[PBEsol on rescaled r²SCAN geometries] TiAl (P4/mmm), free-standing 0.76 nm diameter [110] nanowire, indices of the four-atom cell, 8 atoms per repeat, as Al4Ti4: largest local magnetic moment on any atom = 0.71 Bohr magnetons, algebraically smallest magnetic moment on any atom (largest moment defined as positive) = -0.02 Bohr magnetons, sum of local magnetic moments per 8-atom cell = 2.83 Bohr magnetons
[r²SCAN on rescaled PBEsol geometries] Co (P63/mmc), free-standing 0.64 nm thick (10-10) film, 6 atomic layers, both faces Co-terminated and cut 0.71 Å above the next layer: largest local magnetic moment on any atom = 1.97 Bohr magnetons, algebraically smallest magnetic moment on any atom (largest moment defined as positive) = 1.84 Bohr magnetons, sum of local magnetic moments per 6-atom cell = 11.30 Bohr magnetons
[r²SCAN] copper (Cu) (Fm-3m), (111) cleavage with V replacing Cu atoms at the fracture plane, vanadium sheet concentration 4.52/nm², equivalent to 1 in every 4 primitive planar cells, neutral supercell, split at an interlayer distance of 2.06 Å: max. atomic magnetic moment (rigid opening displacement δ = 0.25 Å) = 2.04 Bohr magnetons, max. atomic magnetic moment (rigid opening displacement δ = 0.45 Å) = 2.07 Bohr magnetons, max. atomic magnetic moment (rigid opening displacement δ = 0.5 Å) = 2.08 Bohr magnetons, max. atomic magnetic moment (rigid opening displacement δ = 0.65 Å) = 2.10 Bohr magnetons, max. atomic magnetic moment (rigid opening displacement δ = 0.9 Å) = 2.12 Bohr magnetons, max. atomic magnetic moment (rigid opening displacement δ = 1.4 Å) = 2.13 Bohr magnetons
[RPBE on rescaled r²SCAN geometries] tungsten (W) (Im-3m), unsupported 0.73-nm-thick nanosheet with (111) faces, made, 8 ML thick (remark: functionals differ widely on its moments): largest local magnetic moment on any atom = 0.13 Bohr magnetons, algebraically smallest magnetic moment on any atom (largest moment defined as positive) = 0.00 Bohr magnetons, sum of local magnetic moments per 8-atom cell = 0.48 Bohr magnetons
[PBEsol on rescaled r²SCAN geometries] tungsten carbide (WC) (P-6m2), free-standing [10-10] nanowire (d = 0.83 nm), 26 atoms per unit cell, composition W13C13: largest local magnetic moment on any atom = 0.08 Bohr magnetons, algebraically smallest magnetic moment on any atom (largest moment defined as positive) = -0.01 Bohr magnetons, sum of local magnetic moments per 26-atom cell = 0.25 Bohr magnetons
[RPBE on rescaled r²SCAN geometries] VSi2 (P6222), free-standing 0.42 nm thick (0001) film, 2 atomic layers: largest local magnetic moment on any atom = 1.50 Bohr magnetons, algebraically smallest magnetic moment on any atom (largest moment defined as positive) = -1.50 Bohr magnetons, sum of local magnetic moments per 6-atom cell = 0.00 Bohr magnetons
[r²SCAN] copper dialuminide (CuAl2) (I4/mcm), free-standing [110] nanowire (d = 0.62 nm), 18 atoms per unit cell, composition Al12Cu6 (remark: magnetic here, unlike the bulk, perhaps spuriously; another spin state competes): largest local magnetic moment on any atom = 0.02 Bohr magnetons, algebraically smallest magnetic moment on any atom (largest moment defined as positive) = 0.00 Bohr magnetons, sum of local magnetic moments per 18-atom cell = 0.18 Bohr magnetons
[r²SCAN] RhSi (P213), free-standing 0.86 nm diameter [110] nanowire, 30 atoms per repeat, as Rh15Si15 (remark: magnetic here, unlike the bulk, perhaps spuriously; functionals differ widely on its moments; another spin state competes): largest local magnetic moment on any atom = 0.16 Bohr magnetons, algebraically smallest magnetic moment on any atom (largest moment defined as positive) = 0.00 Bohr magnetons, sum of local magnetic moments per 30-atom cell = 0.41 Bohr magnetons
[r²SCAN on rescaled PBEsol geometries] platinum (Pt) (Fm-3m), free-standing [111] nanowire (d = 0.44 nm), 7 atoms in one repeat length: largest local magnetic moment on any atom = 0.90 Bohr magnetons, algebraically smallest magnetic moment on any atom (largest moment defined as positive) = 0.18 Bohr magnetons, sum of local magnetic moments per 7-atom cell = 5.58 Bohr magnetons
[RPBE on rescaled r²SCAN geometries] Rh (Fm-3m), free-standing 0.4 nm thick (110) film, 3 atomic layers (remark: functionals differ widely on its moments): largest local magnetic moment on any atom = 0.18 Bohr magnetons, algebraically smallest magnetic moment on any atom (largest moment defined as positive) = 0.13 Bohr magnetons, sum of local magnetic moments per 3-atom cell = 0.44 Bohr magnetons
[RPBE on rescaled r²SCAN geometries] niobium arsenide (NbAs) (I4_1md), unsupported 0.59-nm-thick nanosheet with (001) faces, made, asymmetric slab of 4 atomic layers, ordered F adlayer (8.3 atoms/nm²) on the Nb-terminated top surface (remark: functionals differ widely on its moments): largest local magnetic moment on any atom = 0.00 Bohr magnetons
[RPBE on rescaled r²SCAN geometries] ruthenium (Ru) (P6_3/mmc), unsupported 0.41-nm-thick nanosheet with (11-20) faces, made, 3 ML thick (remark: functionals differ widely on its moments): largest local magnetic moment on any atom = 0.00 Bohr magnetons
[r²SCAN on rescaled PBEsol geometries] cobalt aluminide (CoAl) (Pm-3m), free-standing [110] nanowire (d = 0.46 nm), 6 atoms per unit cell, composition Al3Co3 (remark: partly reconstructed from the ideal cut): largest local magnetic moment on any atom = 1.85 Bohr magnetons, algebraically smallest magnetic moment on any atom (largest moment defined as positive) = -0.06 Bohr magnetons, sum of local magnetic moments per 6-atom cell = 4.35 Bohr magnetons
[RPBE on rescaled r²SCAN geometries] cobalt monosilicide (CoSi) (P2_13), unsupported 0.44-nm-thick nanosheet with (100) faces, made, 8 atomic planes, top and bottom Co/Si-terminated and truncated 0.87 Å above the next Co/Si plane (remark: the relaxation wasn't fully converged; functionals differ widely on its moments; a lower magnetic state may have been missed): largest local magnetic moment on any atom = 0.00 Bohr magnetons
[RPBE on rescaled r²SCAN geometries] molybdenum disilicide (MoSi2) (I4/mmm), unsupported 0.39-nm-thick nanosheet with (001) faces, made, 3-atomic-layer slab, Si-terminated on both sides, unrelaxed spacing of 1.29 Å to the subsurface Mo layer (remark: the relaxation wasn't fully converged; functionals differ widely on its moments): largest local magnetic moment on any atom = 0.13 Bohr magnetons, algebraically smallest magnetic moment on any atom (largest moment defined as positive) = 0.03 Bohr magnetons, sum of local magnetic moments per 3-atom cell = 0.19 Bohr magnetons
[r²SCAN] iridium (Ir) (Fm-3m), unsupported 1.11-nm-thick nanosheet with (111) faces, made, 5 ML thick (remark: its moments are unsure): largest local magnetic moment on any atom = 0.00 Bohr magnetons
[RPBE on rescaled r²SCAN geometries] zirconium nitride (ZrN) (Fm-3m), unsupported 1.19-nm-thick nanosheet with (111) faces, made, 9-layer slab, Zr-terminated on both sides: largest local magnetic moment on any atom = 0.33 Bohr magnetons, algebraically smallest magnetic moment on any atom (largest moment defined as positive) = -0.04 Bohr magnetons, sum of local magnetic moments per 9-atom cell = 0.66 Bohr magnetons
[RPBE on rescaled r²SCAN geometries] titanium nitride (TiN) (Fm-3m), free-standing [111] nanowire (d = 0.79 nm), 38 atoms per unit cell, composition Ti19N19: largest local magnetic moment on any atom = 0.37 Bohr magnetons, algebraically smallest magnetic moment on any atom (largest moment defined as positive) = -0.02 Bohr magnetons, sum of local magnetic moments per 38-atom cell = 4.07 Bohr magnetons
[PBEsol on rescaled r²SCAN geometries] Mo3Si (Pm-3n), free-standing 0.55 nm diameter [100] nanowire, 8 atoms per repeat, as Mo6Si2: largest local magnetic moment on any atom = 0.50 Bohr magnetons, algebraically smallest magnetic moment on any atom (largest moment defined as positive) = 0.00 Bohr magnetons, sum of local magnetic moments per 8-atom cell = 1.18 Bohr magnetons
[r²SCAN] NiSi2 (Fm-3m), free-standing 0.62 nm thick (111) film, 6 atomic layers, both faces Si-terminated and cut 0.78 Å above the next Ni layer, with 8 H atoms/nm² adsorbed in an ordered layer on the top face (remark: magnetic here, unlike the bulk, perhaps spuriously): largest local magnetic moment on any atom = 0.14 Bohr magnetons, algebraically smallest magnetic moment on any atom (largest moment defined as positive) = 0.00 Bohr magnetons, sum of local magnetic moments per 7-atom cell = 0.28 Bohr magnetons
[r²SCAN] rhodium aluminide (RhAl) (Pm-3m), free-standing [110] nanowire (d = 1.52 nm), 58 atoms per unit cell, composition Al29Rh29 (remark: magnetic here, unlike the bulk, perhaps spuriously; its moments gain little, and may vanish with more k-points): largest local magnetic moment on any atom = 0.13 Bohr magnetons, algebraically smallest magnetic moment on any atom (largest moment defined as positive) = -0.01 Bohr magnetons, sum of local magnetic moments per 58-atom cell = 0.96 Bohr magnetons
[r²SCAN] aluminum nitride (AlN) (P6_3mc), cleavage along a (10-10) plane decorated with H interstitials, WZ phase, H coverage of the plane 1.62 nm⁻² = 1 per 4 primitive surface cells, cell charge q = 0, interlayer distance at the cut 1.79 Å, both surfaces Al–N terminated: maximum local magnetic moment at large rigid separation = 0.19 Bohr magnetons
[r²SCAN] nickel monoaluminide (NiAl) (Pm-3m), free-standing [110] nanowire (d = 0.61 nm), 10 atoms per unit cell, composition Al5Ni5 (remark: magnetic here, unlike the bulk, perhaps spuriously; functionals differ widely on its moments; its moments gain little, and may vanish with more k-points): largest local magnetic moment on any atom = 0.22 Bohr magnetons, algebraically smallest magnetic moment on any atom (largest moment defined as positive) = 0.00 Bohr magnetons, sum of local magnetic moments per 10-atom cell = 0.60 Bohr magnetons
[r²SCAN] tantalum (Ta) (Im-3m), free-standing [110] nanowire (d = 1.33 nm), 36 atoms in one repeat length (remark: magnetic here, unlike the bulk, perhaps spuriously; functionals differ widely on its moments): largest local magnetic moment on any atom = 0.40 Bohr magnetons, algebraically smallest magnetic moment on any atom (largest moment defined as positive) = -0.04 Bohr magnetons, sum of local magnetic moments per 36-atom cell = 2.38 Bohr magnetons
[r²SCAN] TaAs (I41md), free-standing 1.21 nm thick (100) film, 7 atomic layers (remark: magnetic here, unlike the bulk, perhaps spuriously; functionals differ widely on its moments): largest local magnetic moment on any atom = 0.14 Bohr magnetons, algebraically smallest magnetic moment on any atom (largest moment defined as positive) = -0.06 Bohr magnetons, sum of local magnetic moments per 28-atom cell = 0.26 Bohr magnetons
[r²SCAN] tantalum nitride (TaN) (P-6m2), free-standing [0001] nanowire (d = 1.07 nm), 24 atoms per unit cell, composition Ta12N12 (remark: magnetic here, unlike the bulk, perhaps spuriously; functionals differ widely on its moments): largest local magnetic moment on any atom = 0.44 Bohr magnetons, algebraically smallest magnetic moment on any atom (largest moment defined as positive) = -0.44 Bohr magnetons, sum of local magnetic moments per 24-atom cell = 0.00 Bohr magnetons
[r²SCAN] titanium disilicide (TiSi2) (Fddd), unsupported 0.21-nm-thick nanosheet with (001) faces, made, 1 atomic layer thick, axes chosen so that a < b < c (remark: magnetic here, unlike the bulk, perhaps spuriously): largest local magnetic moment on any atom = 1.42 Bohr magnetons, algebraically smallest magnetic moment on any atom (largest moment defined as positive) = 0.01 Bohr magnetons, sum of local magnetic moments per 3-atom cell = 1.44 Bohr magnetons
[PBEsol on rescaled r²SCAN geometries] molybdenum phosphide (MoP) (P-6m2), free-standing [10-10] nanowire (d = 0.44 nm), 6 atoms per unit cell, composition Mo3P3 (remark: partly reconstructed from the ideal cut): largest local magnetic moment on any atom = 0.38 Bohr magnetons, algebraically smallest magnetic moment on any atom (largest moment defined as positive) = -0.02 Bohr magnetons, sum of local magnetic moments per 6-atom cell = 0.71 Bohr magnetons
[RPBE on rescaled r²SCAN geometries] ruthenium aluminide (RuAl) (Pm-3m), unsupported 1.9-nm-thick nanosheet with (110) faces, made, 9 ML thick (remark: functionals differ widely on its moments): largest local magnetic moment on any atom = 0.00 Bohr magnetons
[r²SCAN] carbon (C) (Fd-3m), (100) cleavage, cleaved between atomic layers spaced 0.89 Å apart: max. atomic magnetic moment (rigid opening displacement δ = 1.9 Å) = 0.23 Bohr magnetons, max. atomic magnetic moment (rigid opening displacement δ = 2.6 Å) = 0.21 Bohr magnetons, max. atomic magnetic moment (rigid opening displacement δ = 3.6 Å) = 0.22 Bohr magnetons, maximum local magnetic moment at large rigid separation = 0.22 Bohr magnetons
[r²SCAN] molybdenum (Mo) (Im-3m), free-standing [111] nanowire (d = 0.86 nm), 10 atoms in one repeat length (remark: magnetic here, unlike the bulk, perhaps spuriously; functionals differ widely on its moments; another spin state competes): largest local magnetic moment on any atom = 0.11 Bohr magnetons, algebraically smallest magnetic moment on any atom (largest moment defined as positive) = -0.01 Bohr magnetons, sum of local magnetic moments per 10-atom cell = 0.60 Bohr magnetons